Q: What does HSE06 on r2SCAN geometries give for an O atom (bonded to 3 Ga; 2.56 Å from the defect) at interstitial H (charge +1; as a hydroxyl; nearest metals Ga at 2.3 Å, Ga at 2.3 Å, Zn at 2.4 Å, Ga at 2.7 Å and Zn at 3.0 Å) in amorphous Ga-Zn oxide (Ga:Zn = 1:1) (remark: such values missed their lab check; a learned potential made the glass; includes a lasting rearrangement of the glass)?
A: The ¹⁷O C_Q is 4.79 MHz.

Q: What does DFT (r2SCAN) give for an O atom (of a hydroxyl; neighbours Ga at 1.95 Å (which has 6 O), In at 2.18 Å (6 O); H at 0.984 Å; 0.98 Å from the defect) at two interstitial H from a split H2 (charge 0; as one H on metal and a hydroxyl; the metals nearest to either H are In at 1.9 Å, In at 2.4 Å, Ga at 2.4 Å, In at 2.5 Å and In at 2.9 Å) in a-InGaO (In:Ga = 3:1) (remark: such values missed their lab check; a learned potential made the glass)?
A: The ¹⁷O C_Q is 6.16 MHz and the quadrupolar asymmetry parameter η_Q is 0.72.

Task: estimate the LAK on r2SCAN geometries result for an O atom (bonded to 3 Ga; 3.42 Å from the defect) at an O vacancy with one H 2.3 Å away (charge -1; as H on metal; the missing O was bonded to 3 Ga; the metals nearest to the vacant site are Ga at 1.0 Å, Ga at 1.7 Å, Ga at 3.0 Å, Ga at 3.5 Å and Ga at 3.6 Å) in amorphous Ga2O3 (a-Ga2O3) (remark: such values missed their lab check; a learned potential made the glass; metals trap two of the electrons; includes a lasting rearrangement of the glass).
Answer: ¹⁷O C_Q 5.78 MHz

Q: What does LAK on r2SCAN geometries give for an O atom (bonded to 3 In and 1 Zn; 3.24 Å from the defect) at an O vacancy (charge +2; the missing O was bonded to 3 In and 1 Zn; nearest metals Zn at 2.1 Å, In at 2.5 Å, In at 2.6 Å, In at 2.8 Å and Zn at 3.1 Å) in amorphous In-Ga-Zn-O (In:Ga:Zn = 5:1:3) (remark: such values missed their lab check; a learned potential made the glass; includes a lasting rearrangement of the glass)?
A: The ¹⁷O C_Q is -2.53 MHz.

Task: estimate the DFT (r2SCAN) result for an O atom (bonded to 1 In, 1 Ga and 2 Zn; 3.36 Å from the defect) at interstitial H (charge -1; as a hydroxyl; nearest metals Zn at 2.3 Å, Zn at 2.4 Å, Ga at 2.6 Å, Zn at 2.6 Å and In at 3.0 Å) in amorphous In-Ga-Zn oxide (In:Ga:Zn = 1:3:6) (remark: such values missed their lab check; a learned potential made the glass; metals trap two of the electrons, and in HSE06 such forms are almost never as stable as charge +1; includes a lasting rearrangement of the glass).
Answer: ¹⁷O C_Q 2.35 MHz and quadrupolar asymmetry parameter η_Q 0.47

Task: estimate the LAK on r2SCAN geometries result for an O atom (bonded to 1 Ga and 3 Zn at 1.86 to 2.09 Å) in amorphous Ga-Zn oxide (Ga:Zn = 1:5) (defect-free, quenched sample 6) (remark: such values missed their lab check; a learned potential made the glass; the sign means little, as η is near 1).
Answer: ¹⁷O C_Q -1.85 MHz

Task: estimate the DFT (r2SCAN) result for an O atom (bonded to 3 Ga; 2.85 Å from the defect) at interstitial H (charge -1; as H on metal; nearest metals Ga at 1.5 Å, Ga at 2.6 Å, Ga at 2.6 Å, In at 2.9 Å and Zn at 3.2 Å) in amorphous In-Ga-Zn oxide (In:Ga:Zn = 1:4:1) (remark: such values missed their lab check; a learned potential made the glass; usually not the lowest form at this charge; includes a lasting rearrangement of the glass; the sign means little, as η is near 1).
Answer: ¹⁷O C_Q 4.85 MHz and quadrupolar asymmetry parameter η_Q 0.91

Q: What does DFT (r2SCAN) give for an O atom (bonded to 1 In and 3 Zn; 3.93 Å from the defect) at an O vacancy (charge +2; the missing O was bonded to 1 In, 1 Ga and 2 Zn; nearest metals Ga at 2.1 Å, Zn at 2.4 Å, In at 2.6 Å, Zn at 2.8 Å and In at 3.1 Å) in amorphous In-Ga-Zn-O (In:Ga:Zn = 2:1:2) (remark: such values missed their lab check; a learned potential made the glass; includes a lasting rearrangement of the glass)?
A: The ¹⁷O C_Q is -1.79 MHz and the quadrupolar asymmetry parameter η_Q is 0.86.